First-principles data

With DFT (r2SCAN), we obtain for N_O + H near the interface of amorphous HfO₂ on amorphous In₃GaZn₂O₈ (z = 6.4 Å into amorphous In₃GaZn₂O₈, with z = 0 at interface 1) (remark: one site in one model; not checked against measurements) a binding energy (positive if bound) relative to interstitial H 6.3 Å into the amorphous In₃GaZn₂O₈, Fermi level at the CBM of amorphous In₃GaZn₂O₈ of 1.00 eV.
With DFT (r2SCAN), we obtain for the recoil ejection of F from the surface of initially clean asymmetric-dimer Si(100)-p(2×2) with HF added to a coverage of 6.8 × 10¹⁴ cm⁻² (1.18 nm² slab at 0 K, outermost F launched along the outward normal, 1 bond to substrate Si) a d(F–Si) for the bond to the surface before the kick of 1.58 Å and an atoms-in-molecules (AIM) charge on the kicked F before the impulse of -0.83 e.
Calculations on a Cl atom (bonded to 3 Ru of the surface; one of 2 alike) of reacted SiCl4 (split into Cl2Si (on O and Ru) and 2 × Cl (on Ru)) on Ru(0001), with a quarter layer of O in hcp hollows (2×2) (coverage 0.99 per nm²) with r2SCAN on r2SCAN+rVV10 geometries (remark: other products may be lower) yield a net Bader charge of the chlorine atom in the ground state of -0.41 e, a Bader atomic charge q(Cl) in the core-hole final state, hole charge counted of 0.01 e and a change in adsorbate Bader electron population from the ground state to the core-hole state (overestimates electron transfer) of 0.64.
With HISS + transition-state theory with a kT/h prefactor, we obtain for an O vacancy near the interface of amorphous Al2O3 on amorphous SiO2 (0.5 Å into the amorphous SiO2 from interface 1, total charge +1, reaction: H in the O vacancy → the vacancy + H on a nearby anion) (remark: one path at one site in one model; more than one step, with one saddle converged; not checked against measurements) a log₁₀ of the forward reaction rate (s⁻¹) including zero-point energy at 125 °C of -11.8 and a log₁₀ of the forward reaction rate (s⁻¹) including zero-point energy at 400 °C of -1.5.
Calculations on an O atom (bonded to 2 O) of intact adsorbed O3 on non-crystalline InGaZnO₄ carrying 6.9 OH per nm² of surface (adsorbed at an areal density of 0.86/nm²) with PBEsol ΔSCF on r2SCAN+rVV10 geometries (remark: not checked against measurements; one small patch, and a learned potential made the glass; the surface is metastable, as it has a lower form; a bond of the surface opens; less sure, as electrons probably drifted into a level that the hole pulls down) yield a core-level O 1s binding-energy shift (relative to O bonded to 2 O in gaseous O3) of -7.55 eV.
With DFT (r2SCAN), we obtain for Al vacancy in Al2Sc [Fd-3m] a ΔV_rel, 96-site supercell of -4.5 Å3.
With hybrid DFT (HSE06), we obtain for a Si DB backed by three Si atoms near the Si(001)/HfO₂ interface (0.6 Å below the upper HfO₂/Si(001) interface (interface 1), in the Si) (remark: one site in one model; this method missed its lab check) an isotropic hyperfine coupling constant A_iso of the 29Si nucleus with the most spin density, charge state 0 of -261.6 MHz.
With r2SCAN+rVV10, we obtain for the reaction Si-C + H2O → Si-OH + H-C of one molecule with one Si-C bond in amorphous Si₄₆N₃₂C₂₆H₂₈ (SiCN:H, [H] = 21 at.%) (prior to cleavage of a single 1.92 Å Si–C bond chosen for a low-lying transition state, molecule next to it, target Si bearing 2 N and 2 C, departing C bearing 1 H and 3 Si at 84°, 111° and 113° to that bond) (remark: the glass is a bond-switching model) a Bader charge on the attacked Si atom of 3.00 e, a Bader charge of the leaving carbon of -2.12 e, an AIM charge on the oxygen atom from the reactant molecule of -1.43 e and a Bader charge on the transferred H atom of 0.62 e.